{"formula": "scission of surface-bound CHCHCHC into surface-bound CHCHC and CH on Ir(111)", "xc": "r2SCAN+rVV10//rev-vdW-DF2", "remark": "not checked against measurements", "energy of reaction with all species adsorbed separately [eV]": -0.30}
{"formula": "amorphous SiO2 with 4.1×10¹⁴ OH/cm²", "case": "reaction [CH3O3S]* + Ru(EtCp)2 → EtCp* + [CH3O3S]Ru(EtCp) (Ru(EtCp)2 = bis(ethylcyclopentadienyl)ruthenium) at a full inhibitor layer of methanesulfonic acid (bound by MeSO3H + OH* → CH3SO3* + H2O; 3.4 per nm²), 1.45 nm² of surface per supercell", "xc": "ωB97M-V//r2SCAN+rVV10", "remark": "not checked against measurements; one patch of a glass that a learned potential made; the slab has a lower form", "reaction energy from the separated reactants to the adsorbed products [eV]": 1.99, "ΔE_rxn (separated reactants → separated products) [eV]": 2.86}
{"formula": "*BOH → *OH + *B over Mo(111)", "xc": "RPBE//rev-vdW-DF2", "remark": "not checked against measurements", "energy of reaction with all species adsorbed separately [eV]": -0.06}
{"formula": "(2×1)-reconstructed Si(100) carrying one H on every dimer atom", "case": "etch step (*Si)2Si(OH)2 + OH(g) → (*Si)Si(OH)3 + *Si• (OH• breaking the Si-Si back bond; once the site has reacted with 1 H2O), periodic surface cell, 1.18 nm² in area", "xc": "r2SCAN+rVV10", "remark": "not checked against measurements", "ΔE_rxn (separated reactants → product) [eV]": -2.52, "ΔE (separated reactants → product, best site) [eV]": -2.94}
{"formula": "dissociation of adsorbed CC(O)CC(CF2)O into CCCC(CF2)O* and O* on Al-terminated θ-CuAl2(001)", "xc": "rev-vdW-DF2", "remark": "not checked against measurements; the surface itself rearranges", "energy of reaction with all species adsorbed separately [eV]": -1.52}
{"formula": "Ti(NH)I(a) → TiNI(a) + H(a) on TiN(100)-N/Ti", "xc": "rev-vdW-DF2", "remark": "this method puts whole depositions too far uphill", "energy of reaction with all species adsorbed separately [eV]": 0.94}
{"formula": "breakdown of CHNH already adsorbed on Al/Rh-terminated RhAl(110) into CH* and NH*", "xc": "rev-vdW-DF2", "remark": "not checked against measurements", "energy of reaction with all species adsorbed separately [eV]": 0.26}
{"formula": "clean W(110) surface", "case": "reaction Zr(NMe2)4 → C8H23N4Zr* + H* (by C-H scission; Zr(NMe2)4 = tetrakis(dimethylamido)zirconium), 1.13 nm² of surface per supercell", "xc": "RPBE//r2SCAN+rVV10", "remark": "not checked against measurements", "reaction energy before product desorption, relative to the separated reactants, with the surface annealed [eV]": -0.99}
{"formula": "amorphous HfO2 with 6.7×10¹⁴ OH/cm²", "case": "reaction imidazole → N2C3H3* + H* (by N-H scission), 1.19 nm² of surface per supercell", "xc": "ωB97M-V//r2SCAN+rVV10", "remark": "not checked against measurements; one patch of a glass that a learned potential made", "reaction energy from the separated reactants to the adsorbed products [eV]": -0.99}
{"formula": "amorphous Si3N4 with 4.3 NH2 and 4.3 NH per nm²", "case": "reaction N-H* + Ru(acac)3 → N-Ru(acac)2* + Hacac (Ru(acac)3 = tris(acetylacetonato)ruthenium) at a full inhibitor layer of acetic acid (bound by AcOH + NH2* → C2H3O2* + NH3; 4.3 per nm²), less one molecule per cell,, 1.16 nm² cell", "xc": "optB88-vdW//r2SCAN+rVV10", "remark": "not checked against measurements; its edge-sharing tetrahedra may be unusually reactive; one patch of a glass that a learned potential made; the slab has a lower form", "ΔE_rxn (separated reactants → separated products) [eV]": 0.53}
{"formula": "surface reaction CHNC(CH3)NC* + O* ⟶ CNC(CH3)NC* + OH* on the Ru(10-15) slab", "xc": "RPBE//rev-vdW-DF2", "remark": "not checked against measurements", "energy of reaction with all species adsorbed separately [eV]": -0.21}
{"formula": "clean Cu(111) surface", "case": "reaction Mo(CO)6 → Mo(CO)5* + CO*, 0.88 nm² of surface per supercell", "xc": "rev-vdW-DF2//r2SCAN+rVV10", "remark": "not checked against measurements", "reaction energy from the separated reactants to the adsorbed products [eV]": -1.13}